Computed values

- low quartz (O₂Si), nearest-neighbor F_O–C_Si pair, charge +1, C1 symmetry, local vibrational mode: the highest of 4: HSE06 at r2SCAN's lattice (remark: its lab check passed, but had no case like this) ν_harm 1576 cm-1
- otherwise H-terminated Si(001)-2×1, gain peak (mostly the Si-H stretch of SiH bonded to B and two Si) in the infrared difference spectrum (after less before, reacting groups only, field normal to the surface, 20 cm-1 line width) of the step BH3(g) → BH2* + H* (at the two atoms of one dimer (bare Si and bare Ge)), supercell cross-section 2.4 nm²: r2SCAN+rVV10 (remark: the product may have lower forms) ν̃_harm 2111 cm-1